Simulation summary

formula	symmetry	theory	result
iron rhodium oxide FeRhO₄	P2₁/c	r²SCAN+U	site moments (Fe) 3.75 μB; site moments (Rh) -0.62 μB
FrMoO₈S₂	P-3	r²SCAN+U	site moments (Mo) 1.81 μB
Ni₅PdPt₄ intermetallic	P4/mmm	DFT (r2SCAN)	site moments (Pd) 0.35 μB
NbFeNiAl intermetallic	F-43m	DFT (r2SCAN)	site moments (Fe) 1.38 μB; site moments (Ni) 0.71 μB
Cs2NaCmI6	Fm-3m	r²SCAN+rVV10	site moments (Cm) 6.80 μB
plutonium sulfide PuS₃	P2₁/m	r²SCAN+rVV10	site moments (Pu) 4.08 μB
Am₂O₂S	P-3m1	DFT (r2SCAN)	site moments (Am) 5.44 μB; site moments (O) -0.07 μB; site moments (S) -0.09 μB
YCo₄Al intermetallic	P-6m2	DFT (r2SCAN)	site moments (Y) -0.25 μB; site moments (Al) -0.06 μB